First-principles data

crystal & symmetry & method & magnetic moment [Bohr magnetons per atom] \\
\hline
ZnRh₁₄Fe & Amm2 & r2SCAN & 0.0 \\
Ga₃Co₄Ta & I4/mmm & r2SCAN & 0.3 \\
CrBaSeO₆ & C2 & r2SCAN & 0.0 \\
CuCs₂BrCl₃ & I4mm & r²SCAN+U+rVV10 & 0.0 \\
PuLi₅O₅ & C2/m & r²SCAN+U & 0.0 \\
Pd14AuTe & Amm2 & r2SCAN & 0.1 \\
Cu₂BiLiO₄ & P4/nmm & r2SCAN & 0.0 \\
Ba4ZrOs3O12 & R-3m & r2SCAN & 0.0 \\
RuTaY₂Si₂ & P4̄m2 & r2SCAN & 0.0 \\
K3AgMn2Br9 & P-3m1 & r²SCAN+U+rVV10 & 0.6 \\
C₁₆H₁₀CuN₁₂ & P1̄ & r²SCAN+rVV10 & 0.0 \\
Cu3Au-type Pd₃Mn & - & r2SCAN & 0.0 \\
Sc2CrF8 & C2/m & r²SCAN+U & 0.4 \\
NpBi₃Ag₃S₈ & R3̄m & r2SCAN & 0.2 \\
La2Co5Ni5 & Pmmm & r2SCAN & 0.8 \\
V₃Sn₂Cr₃Li₄O₁₆ & P1 & r²SCAN+U & 0.0 \\